Simulation summary

Q: What does PBEsol ΔSCF on HSE06 geometries give for an N atom (bonded to 2 Si at 1.64 to 1.66 Å with an angle of 152°; 0.0 Å from the defect's centre; 3.5 Å into the amorphous Si3N4 from the interface at the N face (000-1) of Al0.25Ga0.75N) at an N dangling bond (backed by two Si) (charge -1; 3.5 Å into the amorphous Si3N4 from the interface at the N face (000-1) of Al0.25Ga0.75N) in a stack of Si3N4/Al0.25Ga0.75N system (polar Al0.25Ga0.75N orientations) (remark: atoms' shifts narrowly missed their lab check; one small model of the interface; includes this model's interface dipole)?
A: The N 1s BE shift (reference: mean line position inside defect-free Al0.25Ga0.75N) is -2.04 eV, the initial-state (IS) core-level shift ΔE_IS of N 1s, with the mean binding energy inside the defect-free Al0.25Ga0.75N taken as zero is -2.42 eV and the ΔE_B(N 1s), final-state component, referred to the average line inside the Al0.25Ga0.75N in the defect-free structure is 0.38 eV.

Q: What does r²SCAN ΔSCF on r²SCAN+rVV10 geometries give for an N atom (bonded to 2 C and Mo; one of 2 alike) of intact adsorbed Mo(NMe2)4 on amorphous HfO2 with 6.7 OH per nm² (coverage 0.84 per nm²) (remark: not checked against measurements; one small patch, and a learned potential made the glass; a lower magnetic state wasn't used; at best metastable, as a reacted form is lower)?
A: The N 1s core-level shift (CLS) vs. N bonded to 2 C and Mo in gas-phase Mo(NMe2)4 is -0.56 eV, the initial-state part of the N 1s shift (relative to N bonded to 2 C and Mo in gaseous Mo(NMe2)4) is 0.47 eV and the final-state (screening) part of the N 1s shift (relative to N bonded to 2 C and Mo in gaseous Mo(NMe2)4) is -1.03 eV.

Q: What does r²SCAN ΔSCF give for Li substituting for Ga adjacent to Sn substituting for Ga in gallium nitride (GaN) (charge -1, atom: N with 2 Ga at 1.90 Å, 1 Sn at 1.99 Å and 1 Li at 2.05 Å, 2.0 Å from the defect) (remark: such values missed their lab check)?
A: The ΔBE(N 1s) vs. defect-free bulk is -0.89 eV, the initial-state N 1s binding-energy shift with respect to the pristine crystal is -0.89 eV and the final-state term of the N 1s CLS (referenced to the defect-free bulk) is 0.00 eV.